Computed values

r2SCAN+D3(BJ) run on ZnGeCl6 (C2, monoclinic), 2D sheet, N = 2 layers finished: cleavage energy = 0.20 J/m²
LDA run on Te (Pm-3m), (111) surface, 10.9 Å film finished: surface energy = 0.44 J/m²
r2SCAN+rVV10 run on As4S3Se3 (Cm, monoclinic), 2D sheet, N = 2 layers (remark: doubtful) finished: ionization potential = 5.22 eV
r2SCAN+D3(BJ) run on GaS (R3m, rhombohedral), 2D sheet, N = 3 layers finished: ionization potential = 6.04 eV [observed: GaS (P63/mmc): ionisation energy 6.5 eV]
PBEsol run on Ge7C (P-43m, cubic), neutral interstitial copper atom, Ge-rich environment, 32 atoms per supercell finished: formation energy = 0.85 eV
WC run on Pt3Pd2 (C2/m) finished: calculated band gap = 0.00 eV
PBE run on GeSiO4 (I41md), Sb substituting for Ge, 1 in 6 finished: calculated widest gap near the Fermi level = 1.930 eV, calculated gap between filled and empty levels = 0.000 eV
LDA run on NaLi2H3 (P-3m1), (10-10) surface, 5.3 Å film (remark: doubtful: it includes the strain energy of another functional's geometry) finished: surface energy = 0.79 J/m²